r2SCANh gives Zn32O16TeS15 (I-4, tetragonal) a bandgap calculated with spin–orbit coupling (SOC) of 2.05 eV, a calculated density of 4.99 g/cm3 and an energy relative to competing phases of 84 meV atom⁻¹. HSE predicts that Hf24Ge7SiO64 (P-42m, tetragonal) has a bandgap calculated with spin–orbit coupling (SOC) of 6.34 eV. HSEsol gives Cs10TaAsS8Cl4 (Imm2, orthorhombic) a bandgap calculated with spin–orbit coupling (SOC) of 3.55 eV, a calculated density of 3.51 g/cm3 and an energy relative to competing phases of 50 meV atom⁻¹. B3LYP gives YAl26P27 (F-43m, cubic) a bandgap calculated with spin–orbit coupling (SOC) of 2.96 eV, a calculated density of 2.34 g/cm3 and an energy relative to competing phases of 39 meV atom⁻¹. r2SCANh predicts that La24BiIn7O48 (Cm) has a bandgap calculated with spin–orbit coupling (SOC) of 3.35 eV, a calculated density of 6.45 g/cm3 and an energy relative to competing phases of 34 meV atom⁻¹. r2SCANh gives Ga3Nb12SbO36 (Cm, monoclinic) a bandgap calculated with spin–orbit coupling (SOC) of 3.03 eV, a calculated density of 5.20 g/cm3 and an energy relative to competing phases of 92 meV atom⁻¹. r2SCANh gives Ag40TiSi7O32 (Cm, monoclinic) a bandgap calculated with spin–orbit coupling (SOC) of 1.56 eV, a calculated density of 7.41 g/cm3 and an energy relative to competing phases of 8 meV atom⁻¹. HSE predicts that GeSi7O16 (P3121, trigonal) has a bandgap calculated with spin–orbit coupling (SOC) of 7.24 eV, a calculated density of 2.76 g/cm3 and an energy relative to competing phases of 15 meV atom⁻¹. HSEsol predicts that Mg4HgCd11Te16 (I-42m) has a bandgap calculated with spin–orbit coupling (SOC) of 1.49 eV, a calculated density of 5.48 g/cm3 and an energy relative to competing phases of 3 meV atom⁻¹. HSE gives Be8SnSi7As4P12 (P1) a bandgap calculated with spin–orbit coupling (SOC) of 1.56 eV, a calculated density of 3.14 g/cm3 and an energy relative to competing phases of 25 meV atom⁻¹. HSE predicts that Rb8Na15AgSb8Se32 (I-4, tetragonal) has a bandgap calculated with spin–orbit coupling (SOC) of 2.31 eV, a calculated density of 3.68 g/cm3 and an energy relative to competing phases of 0 meV atom⁻¹. HSE predicts that Zr24W7N48Se (Cm) has a bandgap calculated with spin–orbit coupling (SOC) of 2.60 eV. HSEsol gives Mg8Cd7GeSe8S8 (Cm, monoclinic) a bandgap calculated with spin–orbit coupling (SOC) of 1.85 eV, a calculated density of 4.01 g/cm3 and an energy relative to competing phases of 91 meV atom⁻¹. r2SCANh gives Sn15SiS32 (R-3m, rhombohedral) a bandgap calculated with spin–orbit coupling (SOC) of 2.03 eV, a calculated density of 4.23 g/cm3 and an energy relative to competing phases of 21 meV atom⁻¹. HSE06+D3 predicts that Pb23MgO24 (Amm2, orthorhombic) has a bandgap calculated with spin–orbit coupling (SOC) of 1.84 eV, a calculated density of 9.43 g/cm3 and an energy relative to competing phases of 32 meV atom⁻¹. HSE predicts that La36Mo5O66(SO6) (P-1, triclinic) has a bandgap calculated with spin–orbit coupling (SOC) of 3.26 eV.